DFT results

## pristine Ru(0001), reaction [C2H3O2]* + HfCp2Cl2 → Cl* + [C2H3O2]Hf(C5H5)2Cl* (HfCp2Cl2 = dichlorobis(cyclopentadienyl)hafnium) at a full inhibitor layer of acetic acid (bound by AcOH → C2H3O2* + ½ H2; 7.6 per nm²), 1.57 nm² of surface per supercell
optB88-vdW//r2SCAN+rVV10 results
remark: not checked against measurements; from a constrained structure, not a true saddle
E_TS − E(separated reactants): 3.41 eV
activation barrier from the adsorbed state: 4.01 eV

## α-quartz silica [#154], O(i)-O(i) complex, ground-state configuration in each charge state
DD-r2SCAN results
remark: the supercell may bias an open shell's anisotropy; not checked against measurements
dΔE_f/dε for (001) in-plane biaxial strain (positive in tension), q = -1, ε_F = 0 at the VBM: -186 meV/%
strain sensitivity of the defect formation energy under [100] uniaxial tensile stress, signed minimum over orientations (q = -1, Fermi level at VBM): -115 meV/%
max. dE_f/dε over orientations (uniaxial stress ∥ [100], tensile ε > 0, q = -1, E_F = E_VBM): -60 meV/%